First-principles data

Task: estimate the r2SCAN result for As1 S3 Y4 (space group No. 139).
Answer: G 55 GPa and E 137 GPa

Q: What does r2SCAN give for Au1 La12 Ni23 Rh36 (space group No. 187)?
A: The G is 71 GPa and the E is 189 GPa.